Calculated properties

When the gas-phase reaction W(OMe)5 → W(OMe)4 + OMe is calculated with r²SCAN-D4//PBE0-D3(BJ) (remark: not checked against measurements), the DH_298 (bond dissociation enthalpy) is 304.5 kJ mol⁻¹.
We ran LC-ωPBE-D3(BJ)/SMD//B3LYP-D4 on the aqueous cleavage of the Si-N bond of Si(NH2)F2-NH2 (a cluster model of silicon nitride) by acid hydrolysis with H3O⁺ (3 further explicit waters, etchant at 1 mol/L, associative path) (remark: this method missed its lab check) and found that its Gibbs free energy of the reactant complex relative to the separated reactants at 25 °C is 32.7 kJ mol⁻¹, its Gibbs energy change from the separated reactants to the first intermediate (adduct) at 25 °C is -14.8 kJ mol⁻¹, its ΔG(separated reactants → TS2) at 25 °C (H transfer) is -18.2 kJ mol⁻¹, its relative free energy at 25 °C of the adduct formed as the second intermediate, with the sum of the isolated reactants set to zero is -25.5 kJ mol⁻¹, its ΔG(INT3, adduct) vs. separated reactants at 25 °C is -26.6 kJ mol⁻¹ and its free energy of the adduct INT4 relative to the isolated reactants at 25 °C is -69.1 kJ mol⁻¹.
We ran r²SCAN on an O atom (bonded to 2 Ga and 1 Zn; 3.70 Å from the defect) at an O vacancy holding one H (charge -1; as H on metal; the missing O was bonded to 2 In and 2 Zn; nearest metals In at 1.7 Å, Zn at 1.8 Å, In at 2.1 Å, Zn at 2.3 Å and Ga at 3.4 Å) in a-InGaZnO₄ at a low density of 5.24 g/cm³ (remark: not checked against measurements; a learned potential made the glass; it may ionize in a larger cell; metals trap two of the electrons, and in HSE06 such forms are almost never as stable as charge +1; without the cell's charged background, about 0.2 eV higher per unit of positive charge; with the core hole its sign may differ) and found that its initial-state O 1s core-level binding energy shift relative to the O average in the defect-free film is -0.28 eV and its initial-state oxygen 1s core-electron binding energy minus that of the same atom without the defect is -0.02 eV.
We ran harmonic transition-state theory on RPBE//rev-vdW-DF2 on AlCl₂(ads) → AlCl(ads) + Cl(ads) on CoAl(110) with mixed Al/Co termination and found that its log10 of the rate constant of the forward reaction in s⁻¹ at 200 °C is 10.2, its log10 of the rate constant of the forward reaction in s⁻¹ at 300 °C is 10.6, its log10 of the rate constant of the forward reaction in s⁻¹ at 400 °C is 10.9 and its log10 kb (s⁻¹ per site, unit coverages) at 300 °C is 8.9.
When the reaction O-H* + Ru(EtCp)(dmpd) → O-Ru(EtCp)* + Hdmpd (Ru(EtCp)(dmpd) = (2,4-dimethylpentadienyl)(ethylcyclopentadienyl)ruthenium) at a full inhibitor layer of (dimethylamino)trimethylsilane (bound by SiMe3(NMe2) + H* → SiC3H9* + C2H7N; 0.7 per nm²) on methylated amorphous SiO2 (a model of SiOCH), with 2.8 Si-CH3 and 1.4 OH per nm² (1.45 nm² cell, gas at 10 Pa) is calculated with transition-state theory on ωB97M-V//r²SCAN+rVV10 (remark: not checked against measurements; from a constrained structure, not a true saddle; one patch of a glass that a learned potential made; the slab may have a lower form; the top may be a constrained point on the way into the layer; with estimated vibrations), the base-10 logarithm of the per-site net rate in s⁻¹ at 150 °C, assuming no competing reactions is -14.4, the base-10 logarithm of the per-site net rate in s⁻¹ at 250 °C, assuming no competing reactions is -11.7 and the base-10 logarithm of the per-site net rate in s⁻¹ at 350 °C, assuming no competing reactions is -10.0.
We ran a collision-limit estimate on ωB97M-V//PBE0-D3(BJ) with Lindemann falloff on the gas-phase reaction Mo(PF3)6 → Mo(PF3)5 + PF3 (remark: not checked against measurements) and found that its log k upper limit (base 10, k in s⁻¹) at 300 °C and 100 Pa N₂ is 4.4.
When gaseous COF2⁺ (doublet, cation of: carbonyl fluoride) is calculated with ωB97X-D3(BJ), the q_Hirshfeld(C) is 0.51 e, the q_Hirshfeld(O) is 0.21 e, the Hirshfeld atomic charge of each F is 0.14 e, the Hirshfeld spin on C is 0.04, the Hirshfeld spin on O is 0.89 and the Hirshfeld spin population on each F atom is 0.04.
We ran GGA-PBEsol on t-ZrO₂ (space group P42/nmc) with 3.12% Si on cation sites and 3.12% uncompensated V_O per O site (0 GPa, Zr₃₁SiO₆₂ quasirandom supercell, single configuration) (remark: the same calculation in r2SCAN+rVV10 missed its lab check) and found that its relative energy (polar Pca2_1 phase = 0) is -5.9 meV per formula unit.
When the gas-phase reaction PH3 + H2O → PH2(OH) + H2 is calculated with PBE0-D3(BJ), the modulus of the imaginary harmonic frequency of the transition structure is 1311 cm-1, the length of the O-H bond being cleaved at the first-order saddle point is 1.107 Å, the length of the P-H bond being cleaved at the first-order saddle point is 1.791 Å, the interatomic distance of the forming hydrogen-hydrogen bond in the transition structure is 1.168 Å and the transition-state P-O bond length (bond being formed) is 1.913 Å.
We ran HSE06 on a native N interstitial (Nᵢ) in α-GaN (charge +2, spin 1/2, about C1 symmetry, nucleus: N with 1 N at 1.18 Å and 2 Ga at 2.12 to 2.17 Å, part of the defect and with the most spin) and found that its spin-up minus spin-down p occupation in the atom's PAW sphere is 0.383 electrons.
We ran rev-vdW-DF2 on the reaction Ni(acac)2* → Ni(CH3C(O)CHC(CH2)O)(acac)* + H* on Si-terminated NiSi2(111) (acac: acetylacetonate) (remark: this method missed its lab check; a lower path, on which other bonds change too, may exist; the barrier may be too low, as DFT didn't follow the whole path) and found that its activation energy (Ea) relative to the adsorbed reactant state is 1.16 eV and its apparent activation barrier, referenced to the gas-phase reactant is -0.63 eV.
We ran rev-vdW-DF2 on RuCp2 adsorbed on Ru(0001) precovered with 1.3 (Cp) per nm² (1.59 nm² cell) and found that its length of the longest Ru-C bond within the adsorbed species is 2.19 Å and its longest intra-adsorbate C-C bond length is 1.44 Å.
We ran r²SCAN on an O atom (bonded to 1 In and 2 Ga; 3.90 Å from the defect) at an O vacancy (charge 0; the missing O was bonded to 2 In and 1 Ga; nearest metals In at 1.8 Å, In at 2.3 Å, Ga at 3.0 Å, Ga at 3.1 Å and Ga at 3.3 Å) in amorphous In-Ga oxide (In:Ga = 1:1) (remark: not checked against measurements; a learned potential made the glass; with the core hole its sign may differ) and found that its initial-state O 1s core-level binding energy shift relative to the O average in the defect-free film is 0.07 eV and its initial-state oxygen 1s core-electron binding energy minus that of the same atom without the defect is -0.31 eV.
When the breaking of the B-O bond in a cluster model of B₂O₃, B(OH)₂-OB(OH)₂, by HF with H₃O⁺ participation in the aqueous phase (3 additional explicit water molecules, 1 M preassociated etchant, alternative associative pathway, not the lowest path found) is calculated with PBE0-D3(BJ)/SMD//B3LYP-D4 (remark: this method missed its lab check), the largest free energy barrier at 25 °C measured from the reactants or any preceding minimum is 53.0 kJ mol⁻¹.
When NiLuC₂ (Amm2) (r2SCAN-optimized geometry with lattice parameters a < b < c) is calculated with HSE06 (remark: the lattice has imaginary phonons at 295 K in one or more functionals), the G/A (ballistic) across (001) is 0.123 ×10¹⁵ S/m², the G/A (ballistic) across (100) is 0.586 ×10¹⁵ S/m², the G/A (ballistic) across (010) is 0.265 ×10¹⁵ S/m², the G/A (ballistic) across (110) is 0.469 ×10¹⁵ S/m², the G/A (ballistic) across (101) is 0.509 ×10¹⁵ S/m² and the G/A (ballistic) across (011) is 0.223 ×10¹⁵ S/m².
We ran rev-vdW-DF2 on SiF₂N(CH₃)₂_ad → SiFN(CH₃)₂_ad + F_ad on δ-Ni₂Si (100) (Ni-terminated, axes b < a < c) (remark: this method missed its lab check) and found that its activation energy (Ea) relative to the adsorbed reactant state is 1.02 eV.
When the reaction 2 CH3SO3* → C2H6SO3* + SO3* at a full inhibitor layer of methanesulfonic acid (bound by MeSO3H → CH3SO3* + ½ H2; 5.4 per nm²) on clean Cu(111) (simulation cell cross-section 1.48 nm²) is calculated with transition-state theory on r²SCAN+rVV10 (remark: this method missed its lab check on layers' densities and losses; with estimated vibrations), the log₁₀(Af/s⁻¹) at 250 °C is 13.4 and the log10 of the forward rate coefficient in s⁻¹ at 250 °C is -6.2.
When the nearest metal to an H on metal at interstitial H (charge -1) in In-Ga-Zn oxide (amorphous, 1:1:4 metal atomic ratio) is calculated with LAK on r²SCAN geometries (remark: such values missed their lab check; a learned potential made the glass; some sites include a lasting rearrangement of the glass; most sites probably have a lower form), the zinc-67 quadrupolar coupling magnitude C_Q averaged across 10 sites where the atom is zinc is 21.1 MHz, the lowest absolute value of C_Q(⁶⁷Zn) across 10 Zn-occupied sites is 9.6 MHz, the 10-site maximum of the magnitude of C_Q = eQV_zz/h for Zn-67 where the atom in question is Zn is 36.7 MHz, the ⁶⁷Zn NQCC (C_Q) magnitude scatter (1σ, N = 10 Zn sites) is 8.6 MHz, the arithmetic mean of the unsigned ⁷¹Ga quadrupole couplings C_Q (eQV_zz/h) at 4 such gallium sites is 23.9 MHz and the minimum absolute ⁷¹Ga quadrupolar coupling constant C_Q among 4 sites where that atom is Ga is 20.5 MHz.
We ran RPBE//rev-vdW-DF2 on SiFCH₃ adspecies on the Si termination of tetragonal WSi₂(112) (remark: the same calculation in rev-vdW-DF2 missed its lab check) and found that its E_form using CH₄, SiH₄, HF and H₂ gases as references is -0.89 eV.
We ran ωB97X-D3(BJ) (ωB97X-V for some structures) on an intermediate of the gas-phase ligand exchange Mo(N(CH3)2)4 + BH3 → MoH(N(CH3)2)3 + BH2N(CH3)2 (singlet, with both the old and the new bonds) and found that its entropy with respect to the infinitely separated reactants (298 K, 1 bar) is -174.7 J/(mol K).
When gaseous SiF3(OH)⁻ (doublet, anion of: trifluoro(hydroxy)silane) is calculated with ωB97X-D3(BJ) (remark: the ion is at best metastable), the shortest central atom–ligand distance d(Si–F) is 1.647 Å, the maximum centre-to-ligand Si–F distance is 1.721 Å, the Si–O distance is 1.690 Å, the smallest angle subtended at silicon by two bonded fluorine atoms is 93 degrees, the widest angle at silicon between two Si–F bonds is 167 degrees and the θ_min(F–Si–O) is 94 degrees.
We ran HSE06 on interstitial Ta (Taᵢ) in BN (F4̄3m) and found that its distance between Ta and its nearest neighbor N in the +3 charge state is 1.83 Å and its distance between Ta and its nearest neighbor B in the -1 charge state is 1.91 Å.
We ran RPBE//rev-vdW-DF2 on IrH(PF₃)₃(ads) → Ir(PF₃)₃(ads) + H(ads) on IrAl(110) with mixed Al/Ir termination (remark: this method puts whole depositions too far uphill) and found that its reaction energy for separately adsorbed reactants and products is -0.27 eV.
When a shorted capacitor of tetragonal (P4mm) KNbO3 (001) between Ir-ended IrAl(001) electrodes (17 cation planes thick, ending in NbO2, CsCl-type IrAl strained to fit the film, abrupt single-domain model) is calculated with r²SCAN+rVV10 (remark: not checked against measurements; the electrode is strained by up to 6.1%; sensitive to the k-mesh; carriers spilled into the film in r2SCAN+rVV10, so barriers and fields reflect a pinned band edge, not the interface), the normal component of the electric field within the film (negative if directed against the polarisation) is -2.0 MV/cm.